First-principles data

DFT-LDA predicts that ScGa2AlN4 (Amm2) (-0.75% uniaxial strain along [100]) has a computed min. direct gap of 2.709 eV.
HISS predicts that MgI2 (No. 122) has a computed min. direct gap of 5.108 eV.
LDA+U gives Ge2ZrTiO8 (No. 35) a computed min. direct gap of 2.215 eV.
HSE06 hybrid DFT predicts that ordered Ga0.75Al0.25Sb (No. 6) has a computed min. direct gap of 0.783 eV.
HISS+SOC predicts that Sr2NH (No. 164) (fixed Ba2NH cell) has a computed min. direct gap of 3.020 eV.
PBE0@PBE predicts that β-NaS ((0001) plane strained biaxially by +2%) has a computed min. direct gap of 3.167 eV.
MN15 predicts that Mg2BeHg3Te6 (No. 156) (fixed Mg2BeCd3Te6 cell) has a computed min. direct gap of 1.723 eV.
HSE06 hybrid DFT predicts that Na2HgBr2I2 (No. 1) has a computed min. direct gap of 3.453 eV.
DD-RSH-CAM gives MoN2 (No. 194) (external pressure of 10 GPa) a computed min. direct gap of 1.560 eV.
r2SCAN meta-GGA predicts that beta-Y2Si2O7 ((001) plane strained biaxially by +1%) has a computed min. direct gap of 5.340 eV.
MS2 gives AgGa2SbTe2 (No. 119) (fixed AgGa2AsTe2 cell) (remark: doubtful: the gap is so narrow that the bands may be crossed or inverted) a computed min. direct gap of 0.109 eV.
HSE06+D3(BJ) gives Zr2PbGeS6Se2 (Cm) (-0.5% biaxial strain in the (100) plane) a computed min. direct gap of 1.279 eV.
HSE06 hybrid DFT predicts that Be4CdS5 (No. 119) has a computed min. direct gap of 3.843 eV and a hole conductivity effective mass (directional harmonic mean) of 0.626 m₀.
HSE06 hybrid DFT predicts that FrTl2NbS4 (No. 121) (uniaxially strained by +1.6% along [110]) has a computed min. direct gap of 3.322 eV.
r2SCAN meta-GGA gives ordered Sn0.5Ge0.5O2 (No. 119) ((001) plane strained biaxially by -1.6%) a computed min. direct gap of 2.693 eV.
HSE06 hybrid DFT gives In3AlAsSb3 (No. 160) a computed min. direct gap of 0.151 eV.